Crystal, Space group, Case, Theory, Result, experimental value
Cl4K2Mo, "P4/mmm, No. 123", -, r2SCAN+rVV10, density 2.66 g/cm³; energy above competing phases 53 meV/atom; cohesive energy 3.66 eV/atom, -
NiMn12Cl21F5, P1, -, r2SCAN+U+rVV10, density 3.12 g/cm³; energy above competing phases 40 meV/atom, -
TaOF3, I-43m, -, r2SCAN+D4, density 6.17 g/cm³; energy above competing phases 130 meV/atom, -
C15 Fe2Zr, -, -, r2SCAN, density 7.53 g/cm³; energy above competing phases -81 meV/atom; cohesive energy 5.21 eV/atom; states at Fermi level 0.60 per eV per atom, "density = 7614 kg/m³, or 7.614 g/cm³ (C15 Laves, polycrystal, theoretical density from lattice constant, XRD)"
GaPr2, "P63/mmc, No. 194", -, r2SCAN, density 6.81 g/cm³; energy above competing phases 56 meV/atom; states at Fermi level 1.23 per eV per atom, -
BeCdHgN7P3, "R3m, No. 160", -, r2SCAN, density 5.94 g/cm³; energy above competing phases 449 meV/atom; cohesive energy 3.88 eV/atom; states at Fermi level 0.25 per eV per atom, -
CoH5Rb2, "Fmm2, No. 42", -, r2SCAN, density 2.60 g/cm³; cohesive energy 2.28 eV/atom, -
BaGdH6Rb, "P-62c, No. 190", -, r2SCAN, density 4.62 g/cm³; energy above competing phases 24 meV/atom; cohesive energy 2.86 eV/atom, -
Co2Pt, "Cmcm, No. 63", -, PBE, density 13.68 g/cm³; energy above competing phases 22 meV/atom; cohesive energy 5.26 eV/atom; states at Fermi level 0.72 per eV per atom, -
NaCl-type SSc, -, -, PBE, density 3.60 g/cm³; cohesive energy 5.48 eV/atom; states at Fermi level 0.54 per eV per atom, density = 3.66 g/cm³ (x-ray)
MnPd2Zr, "Fm-3m, No. 225", -, r2SCAN, density 8.80 g/cm³; energy above competing phases 48 meV/atom; cohesive energy 4.85 eV/atom; states at Fermi level 0.68 per eV per atom, -
Ca(N3)2, Fddd, -, r2SCAN, density 2.24 g/cm³; cohesive energy 4.60 eV/atom, density = 2.2 g/cm³
Fe2O4Pb, "P1, No. 1", -, r2SCAN+U, density 5.41 g/cm³; energy above competing phases 79 meV/atom, -
Ca2Pt, "Pa-3, No. 205", -, PBE, density 5.15 g/cm³; energy above competing phases 56 meV/atom; cohesive energy 3.83 eV/atom; states at Fermi level 0.41 per eV per atom, -
rock-salt NaCl, Fm-3m, -, LDA, density 2.38 g/cm³, density = 2.18 g/cm³
Ge2LaRh3, "P6/mmm, No. 191", -, r2SCAN, density 9.38 g/cm³; energy above competing phases 21 meV/atom; cohesive energy 5.56 eV/atom; states at Fermi level 0.25 per eV per atom, -
ordered Sr0.5Ca0.5O3, "Pm-3, No. 200", -, PBE, density 3.65 g/cm³; energy above competing phases 57 meV/atom; cohesive energy 4.17 eV/atom; states at Fermi level 0.32 per eV per atom, -
Mn4Pt9Au3, Pm-3m, -, r2SCAN, density 17.29 g/cm³; energy above competing phases 22 meV/atom; cohesive energy 5.09 eV/atom; states at Fermi level 0.55 per eV per atom, -
BaHg2O4Sr, "R-3m, No. 166", -, r2SCAN, density 6.52 g/cm³; energy above competing phases 14 meV/atom; cohesive energy 3.82 eV/atom, -
CrCuSe2, "R3m, No. 160", -, r2SCAN+rVV10, density 6.03 g/cm³; energy above competing phases 42 meV/atom; cohesive energy 3.90 eV/atom, -
B3F15Ho2, "C2, No. 5", -, HSE06, density 3.76 g/cm³; energy above competing phases 4 meV/atom, -
AlTe2Tl, "Pnma, No. 62", NM calculation, r2SCAN, density 5.82 g/cm³; cohesive energy 3.06 eV/atom, -
FeRbSe2, "C2/c, No. 15", -, r2SCAN, density 4.11 g/cm³; energy above competing phases -61 meV/atom; cohesive energy 3.57 eV/atom, -
AuF4MoO2, "P-1, No. 2", -, r2SCAN, density 5.63 g/cm³; energy above competing phases 80 meV/atom; cohesive energy 4.20 eV/atom, -
Co2F3O, "P21, No. 4", -, r2SCAN+U, density 4.79 g/cm³; energy above competing phases 58 meV/atom, -
In6Pd2Rh3, "P4/mmm, No. 123", -, PBE, density 9.81 g/cm³; energy above competing phases 23 meV/atom; cohesive energy 3.90 eV/atom; states at Fermi level 0.56 per eV per atom, -
F3RuS, "Cc, No. 9", -, r2SCAN, density 4.26 g/cm³; energy above competing phases 188 meV/atom; cohesive energy 3.80 eV/atom, -
CuMg2, "I4/mcm, No. 140", -, r2SCAN, density 3.49 g/cm³; energy above competing phases 8 meV/atom; cohesive energy 2.53 eV/atom; states at Fermi level 0.33 per eV per atom, -
Li2O4W-IV, "C2/c, No. 15", -, PBEsol, density 6.19 g/cm³, -
BaBiFMn, "P4/nmm, No. 129", -, r2SCAN+rVV10, density 6.96 g/cm³; energy above competing phases -53 meV/atom; cohesive energy 4.26 eV/atom, -
Mo6PaS8, "R-3, No. 148", -, r2SCAN, density 6.50 g/cm³; energy above competing phases -49 meV/atom; cohesive energy 5.25 eV/atom, -
BiSc2, "I4/mmm, No. 139", -, r2SCAN, density 6.84 g/cm³; energy above competing phases 184 meV/atom; cohesive energy 3.92 eV/atom; states at Fermi level 0.79 per eV per atom, -